DFT results

DFT-r2SCAN run on beta-gallium oxide, complex of interstitial H and C at the O position (H(i)–C(O)), O site type: 3 × Ga at mean 1.91 Å, spin polarization 0 μB at q = +1 and 1 μB at q = 0, metastable minimum used for q = +1 (remark: a lower electronic state was found; one charge is never the lowest (negative U); one vibration describes it poorly; from an extrapolated curve; such values missed their lab check) finished: Huang-Rhys parameter for charge state 0, from the relaxed geometry of charge state +1 = 56
DFT-r2SCAN run on amorphous In-Ga-Zn oxide (In:Ga:Zn = 2:3:1), In atom (bonded to 5 O; to 6 O without the defect; 1.97 Å from the defect) at an O vacancy (charge +2; the missing O was bonded to 1 In and 2 Ga; nearest metals In at 2.0 Å, Ga at 2.3 Å, Ga at 2.5 Å, Ga at 3.5 Å and Ga at 3.7 Å) (remark: not checked against measurements; a learned potential made the glass; includes a lasting rearrangement of the glass; without the cell's charged background, about 0.2 eV higher per unit of positive charge; with the core hole its sign may differ) finished: initial-state indium 1s core-electron binding energy minus its mean value in the film without defects = 0.35 eV, change in the atom's initial-state In 1s binding energy on introducing the defect = 0.20 eV
DFT-HSE06 run on O on N's site near the interface of Al2O3 on GaN(0001), 1.1 Å into the GaN from interface 2, the N face, (000-1), of GaN against Al2O3, at a site bonded to 1 Al + 3 Ga (remark: one site in one model; one charge is only metastable; this method missed its lab check) finished: defect transition level (+1/-1) above EV of GaN = 3.95 eV, conduction band minimum of GaN minus the (+1/-1) charge transition level = -0.73 eV, Et − Ev (+1/-1), a-Al2O3 = 5.40 eV, depth of the (+1/-1) defect level below the conduction band edge of amorphous Al2O3 = 0.04 eV
LC-ωPBE-D3(BJ)/SMD//B3LYP-D4 run on F⁻-induced Si–Si bond scission in the silicon model cluster SiH(SiH3)2–SiH3 in water, extra explicit H2O: 6, etchant: 1 mol/L, pathway: direct, no adduct (remark: this method missed its lab check; the change with temperature is unreliable) finished: log10(k_Eyring/s⁻¹) per bond at 80 °C with 1 mol/L etchant = -8.2